amorphous InGaZnO4 (a-InGaZnO4), O atom (bonded to 1 Ga and 2 Zn; 3.55 Å from the defect) at an O vacancy (charge +2; the missing O was bonded to 1 In, 1 Ga and 1 Zn; nearest metals In at 2.1 Å, Zn at 2.2 Å, Ga at 2.4 Å, Zn at 2.9 Å and Zn at 3.0 Å); DFT (r2SCAN) (remark: such values missed their lab check; a learned potential made the glass); quadrupole coupling C_Q of ¹⁷O 4.49 MHz; field-gradient asymmetry η 0.20
amorphous indium gallium oxide with an atomic In:Ga ratio of 1:2, O atom (bonded to 2 In and 1 Ga; 3.13 Å from the defect) at interstitial H (charge -1; as a hydroxyl; nearest metals Ga at 2.4 Å, In at 2.5 Å, In at 2.8 Å, Ga at 2.9 Å and Ga at 3.0 Å); DFT (r2SCAN) (remark: such values missed their lab check; a learned potential made the glass; it may ionize in a larger cell; metals trap two of the electrons, and in HSE06 such forms are almost never as stable as charge +1); quadrupole coupling C_Q of ¹⁷O 5.14 MHz; field-gradient asymmetry η 0.44